{"formula": "L21 VCo2Sn", "case": "(110)-oriented surface, 4.3 Å slab", "xc": "DFT (PBE)", "remark": "doubtful", "net magnetic moment μ [Bohr magnetons per atom]": 0.07}
{"formula": "gallium phosphide (GaP)", "case": "Sn incorporated on the P sublattice (Sn_P), substituted fraction x = 1/16", "xc": "DFT (PBEsol)", "energy of substitution [eV]": 2.10}
{"formula": "corundum-type In2O3", "sg": "R-3c", "case": "Zn substituting for In, 1 in 12", "xc": "DFT (PBEsol)", "cell parameter a [Å]": 5.489, "unit cell dimension c [Å]": 14.50, "mean distance between the dopant and its 6 nearest neighbours [Å]": 2.121, "volumetric strain based on volume per atom [%]": -1.403}
{"formula": "SbI3F8", "sg": "P-1, #2", "xc": "SevenNet-l3i5 (machine-learned potential)", "remark": "doubtful: it includes the strain energy of another functional's geometry", "E_form [eV/atom]": -1.66}
{"formula": "SnGeTe2", "sg": "Cm", "xc": "r2SCAN meta-GGA", "remark": "doubtful: it includes the strain energy of another functional's geometry", "E_form [eV/atom]": -0.12}
{"formula": "rubidium potassium titanium chloride (RbKTiCl6)", "sg": "F-43m, #216", "xc": "HSE03", "remark": "doubtful: it includes the strain energy of another functional's geometry", "enthalpy of mixing ΔH_mix from the Fm-3m end members K2TiCl6 and Rb2TiCl6 [meV per atom]": 0.954}
{"formula": "tin sulfide (SnS2)", "sg": "I4_1/amd, #141", "case": "In incorporated on the Sn sublattice (In_Sn), substituted fraction x = 1/8", "expt.": "SnS2 (P-3m1): band gap 2.2 eV (n-type)", "xc": "HSE06 hybrid DFT", "calculated widest band gap in the vicinity of the Fermi level [eV]": 1.442, "calculated energy gap between occupied and unoccupied states [eV]": 0.000, "net spin magnetic moment per cell [μ_B]": 1, "maximum spin magnetic moment on a single atom [μ_B]": 0.119}
{"formula": "Pt2GeSi", "sg": "Pmn21", "case": "(100) surface, 5.5 Å film", "xc": "PET-OMAD-S (machine-learned potential)", "surface energy σ [J/m2]": 1.51}
{"formula": "GaAl3P3As", "sg": "Pmm2, #25", "case": "neutral As-on-P antisite (As_P) (site 1 of 3), 32-site supercell", "xc": "HSE06@PBE", "remark": "doubtful", "calculated widest band gap in the vicinity of the Fermi level [eV]": 2.099}
{"formula": "barium strontium bismuth antimonide (BaSrBi3Sb3)", "sg": "P-4m2, #115", "xc": "DFT (PBEsol)", "E_form [eV/atom]": -0.48}
{"formula": "Cu2As", "sg": "P4/nmm", "xc": "DFT (PBE)", "DOS within ~0.2 eV of EF [states/eV per atom]": 0.324}
{"formula": "Sn2Si3C4Ge", "sg": "P3m1, #156", "case": "(11-20)-oriented surface, 5.2 Å slab", "xc": "r2SCAN meta-GGA", "remark": "doubtful: it includes the strain energy of another functional's geometry", "surface energy σ [J/m2]": 1.32}
{"formula": "Sn2S3Se", "sg": "Pmc2_1, #26", "case": "2D form, 2-layer stack", "xc": "r²SCAN+rVV10", "remark": "doubtful", "IP [eV]": 6.44}
{"formula": "indium nitride (InN)", "case": "Mg incorporated on the In sublattice (Mg_In), substituted fraction x = 1/18", "xc": "DFT (PBEsol)", "energy of substitution [eV]": -0.10}
{"formula": "Fe-Ni compound FeNi2", "sg": "I4/mmm, #139", "case": "(110)-oriented surface, 5.3 Å slab", "xc": "AM05", "remark": "doubtful: it includes the strain energy of another functional's geometry", "surface energy σ [J/m2]": 2.94}
{"formula": "indium phosphide (InP)", "case": "(110) slab, film thickness ~12 Å", "xc": "BLYP+D3(BJ)", "IP [eV]": 4.72}